{"compound": "O₄WY", "space_group": "No. 65", "system": "-1% equibiaxial strain in (001)", "method": "LAK", "density of states within about 0.2 eV of the Fermi level [states/eV per atom]": 0.405}
{"compound": "Au₄Ge₂Zn", "space_group": "No. 123", "method": "PBEsol", "density of states within about 0.2 eV of the Fermi level [states/eV per atom]": 0.241}